Within r2SCAN meta-GGA, Al-site Na in alpha-alumina (in its lowest form at each charge) (remark: not checked against measurements) is found to have a relaxation volume (charge -2, Fermi level at the valence band top) of 9.6 Å³, a relaxation volume (charge -2, Fermi level at the conduction band bottom) of -6.3 Å³, a slope of the formation energy with tensile biaxial strain in the (001) plane (charge -2, Fermi level at the valence band top) of -432 meV/% and a slope of the formation energy with tensile strain under uniaxial stress along [100] (charge -2, Fermi level at the valence band top) of -152 meV/%.
Si on Ga's site next to interstitial H in CuAu-I ordered InGaAs2 [P-4m2] (an ordered alloy, in its lowest form at each charge) was studied in r2SCAN meta-GGA (remark: not checked against measurements), where its relaxation volume (charge 0) equals -0.4 Å³, its slope of the formation energy with tensile biaxial strain in the (001) plane (charge 0) equals -3 meV/%, its slope of the formation energy with tensile strain under uniaxial stress along [100] of the tetragonal cell (charge 0, minimum over orientations) equals -3 meV/% and its slope of the formation energy with tensile strain under uniaxial stress along [100] of the tetragonal cell (charge 0, maximum over orientations) equals 0 meV/%.
Interstitial Cl in Ru2Si [Pnma] was studied in r2SCAN meta-GGA (remark: a host atom left its site as it relaxed), where its relaxation volume (192-site supercell) equals 20.7 Å³, its distance from the defect atom to the nearest Si atom equals 2.08 Å and its Bader charge of the Cl defect atom equals -0.82 e.
Within r2SCAN meta-GGA, B on Si's site next to a vacancy of Si in diamond cubic Si [Fd-3m] (in the lowest form on its migration path) (remark: a rival form or path lies close; this method missed its lab check) is found to have a relaxation volume (charge -1, Fermi level at the valence band top) of -20.9 Å³ and a relaxation volume (charge -1, Fermi level at the conduction band bottom) of -18.1 Å³.
Within r2SCAN meta-GGA, the Ag interstitial in B4 zinc oxide (in the lowest form on its migration path) (remark: a rival form or path lies close; not checked against measurements) is found to have a relaxation volume (charge +1, Fermi level at the valence band top) of 19.0 Å³ and a relaxation volume (charge +1, Fermi level at the conduction band bottom) of 20.7 Å³.
Co-site W in CaF2-type cobalt disilicide was studied in r2SCAN meta-GGA (remark: not checked against measurements), where its relaxation volume equals 10.6 Å³, its slope of the formation energy with tensile biaxial strain in the (001) plane (minimum over orientations) equals -306 meV/%, its slope of the formation energy with tensile biaxial strain in the (001) plane (maximum over orientations) equals -2 meV/%, its slope of the formation energy with tensile strain under uniaxial stress along [100] (minimum over orientations) equals -96 meV/% and its slope of the formation energy with tensile strain under uniaxial stress along [100] (maximum over orientations) equals 94 meV/%.
Within r2SCAN meta-GGA, the Ir vacancy in IrAl [#221] is found to have a relaxation volume (108-site supercell) of -5.8 Å³.
Within DD-r²SCAN, Hf-site Co in monoclinic hafnium oxide (in its lowest form at each charge) (remark: not checked against measurements) is found to have a relaxation volume (charge -1, Fermi level at the valence band top) of -1.4 Å³ and a relaxation volume (charge -1, Fermi level at the conduction band bottom) of -2.6 Å³.
Within r2SCAN meta-GGA, Ga-site Mo in wurtzite gallium nitride [#186] (in its lowest form at each charge) (remark: not checked against measurements) is found to have a relaxation volume (charge +3, Fermi level at the valence band top) of 8.6 Å³, a relaxation volume (charge +3, Fermi level at the conduction band bottom) of 25.7 Å³, a slope of the formation energy with tensile biaxial strain in the (001) plane (charge +3, Fermi level at the valence band top) of -273 meV/% and a slope of the formation energy with tensile strain under uniaxial stress along [100] (charge +3, Fermi level at the valence band top) of -92 meV/%.
Interstitial Si in hexagonal La2O3 [P-3m1] (in the lowest form on its migration path) was studied in r2SCAN meta-GGA (remark: a rival form or path lies close; not checked against measurements), where its relaxation volume (charge 0) equals 31.2 Å³.
The P interstitial in titanium disilicide [#70] (another low site, P takes a site of Si and pushes that atom out, P next to 3 Si and 4 Ti, host Si displaced off the lattice sites, 0.44 Å from the nearest ideal Si site) was studied in r2SCAN meta-GGA (remark: rough, from a coarse k-mesh), where its relaxation volume equals 16.3 Å³.
Sc-site Ge in L12 scandium trialuminide was studied in RPBE (remark: not checked against measurements), where its relaxation volume equals 2.5 Å³, its slope of the formation energy with tensile biaxial strain in the (001) plane equals -21 meV/% and its slope of the formation energy with tensile strain under uniaxial stress along [100] equals -8 meV/%.
Co-site Ga in FeSi-type cobalt monosilicide was studied in GGA-PBEsol (remark: not checked against measurements), where its relaxation volume equals 7.3 Å³, its slope of the formation energy with tensile biaxial strain in the (001) plane equals -133 meV/% and its slope of the formation energy with tensile strain under uniaxial stress along [100] equals -48 meV/%.
Within r2SCAN meta-GGA, Si-site Cl in nickel monosilicide [#62] is found to have a relaxation volume (192-site supercell) of 7.8 Å³, a distance from the defect atom to the nearest Ni atom of 2.22 Å, a displacement of the Cl defect atom from the center of its site of 0.29 Å and a Bader charge of the Cl defect atom of -0.57 e.
The H-H pair (H_i–H_i) in beta-gallium oxide [#12] (in its lowest form at each charge) was studied in r2SCAN meta-GGA (remark: the pair may not be bound; not checked against measurements), where its relaxation volume (charge +2, Fermi level at the valence band top) equals 5.7 Å³, its relaxation volume (charge +2, Fermi level at the conduction band bottom) equals 20.2 Å³, its slope of the formation energy with tensile biaxial strain in the (001) plane (charge +2, Fermi level at the valence band top) equals -65 meV/% and its slope of the formation energy with tensile strain under uniaxial stress along [100] (charge +2, Fermi level at the valence band top) equals -25 meV/%.
In on Si's site in α-MoSi2 [I4/mmm] was studied in RPBE (remark: not checked against measurements), where its relaxation volume equals 9.6 Å³, its slope of the formation energy with tensile biaxial strain in the (001) plane equals -119 meV/% and its slope of the formation energy with tensile strain under uniaxial stress along [100] equals -45 meV/%.
Within DD-r²SCAN, the O self-interstitial in IGZO [#10] (with its cations ordered, in its lowest form at each charge) (remark: not checked against measurements) is found to have a relaxation volume (charge +1, Fermi level at the valence band top) of 13.4 Å³ and a relaxation volume (charge +1, Fermi level at the conduction band bottom) of 17.1 Å³.
Ni-site Ti in nickel disilicide [#225] was studied in GGA-PBEsol (remark: not checked against measurements), where its relaxation volume equals 10.7 Å³, its slope of the formation energy with tensile biaxial strain in the (001) plane equals -61 meV/% and its slope of the formation energy with tensile strain under uniaxial stress along [100] equals -18 meV/%.
Fluorine displaced off-center from the platinum lattice site in platinum silicide [#62] was studied in GGA-PBEsol (remark: the crystal distorts easily, so it may depend on the cell), where its relaxation volume (192-site supercell) equals 0.4 Å³, its distance from the defect atom to the nearest Si atom equals 1.82 Å, its displacement of the F defect atom from the center of its site equals 1.08 Å and its Bader charge of the F defect atom equals -0.97 e.
Within r2SCAN meta-GGA, Ti-site Bi in anatase (titanium dioxide) (in its lowest form at each charge) (remark: not checked against measurements) is found to have a relaxation volume (charge +1, Fermi level at the valence band top) of 12.8 Å³, a relaxation volume (charge +1, Fermi level at the conduction band bottom) of 12.3 Å³, a slope of the formation energy with tensile biaxial strain in the (001) plane (charge +1, Fermi level at the valence band top) of -84 meV/% and a slope of the formation energy with tensile strain under uniaxial stress along [100] (charge +1, Fermi level at the valence band top) of -34 meV/%.
Within r2SCAN meta-GGA, Si-site C in hafnium disilicide [#63] (the 4c Si site whose nearest neighbor is Si at 2.58 Å) is found to have a relaxation volume (216-site supercell) of -4.3 Å³, a distance from the defect atom to the nearest Si atom of 2.06 Å, a displacement of the C defect atom from the center of its site of 0.54 Å and a Bader charge of the C defect atom of -1.76 e.
Within DD-r²SCAN, Si-site As in beta-silicon nitride (in its lowest form at each charge) (remark: not checked against measurements) is found to have a relaxation volume (charge -3, Fermi level at the valence band top) of 9.3 Å³, a relaxation volume (charge -3, Fermi level at the conduction band bottom) of 2.5 Å³, a slope of the formation energy with tensile biaxial strain in the (001) plane (charge -3, Fermi level at the valence band top) of -251 meV/%, a slope of the formation energy with tensile strain under uniaxial stress along [100] (charge -3, Fermi level at the valence band top, minimum over orientations) of -149 meV/% and a slope of the formation energy with tensile strain under uniaxial stress along [100] (charge -3, Fermi level at the valence band top, maximum over orientations) of -23 meV/%.
Ru-site Fe in CsCl-type ruthenium aluminide was studied in r2SCAN meta-GGA (remark: not checked against measurements), where its relaxation volume equals 0.4 Å³, its local moment on the solute equals 2.8 μB, its change in the total moment from the defect equals 1.0 μB, its slope of the formation energy with tensile biaxial strain in the (001) plane equals -6 meV/% and its slope of the formation energy with tensile strain under uniaxial stress along [100] equals -2 meV/%.
Within r2SCAN meta-GGA, F on O's site next to interstitial F in alpha-quartz SiO2 [P3221] (in its lowest form at each charge) (remark: the pair may not be bound; not checked against measurements) is found to have a relaxation volume (charge -2, Fermi level at the valence band top) of 21.2 Å³, a relaxation volume (charge -2, Fermi level at the conduction band bottom) of -8.6 Å³, a slope of the formation energy with tensile biaxial strain in the (001) plane (charge -2, Fermi level at the valence band top) of -101 meV/%, a slope of the formation energy with tensile strain under uniaxial stress along [100] (charge -2, Fermi level at the valence band top, minimum over orientations) of -45 meV/% and a slope of the formation energy with tensile strain under uniaxial stress along [100] (charge -2, Fermi level at the valence band top, maximum over orientations) of -37 meV/%.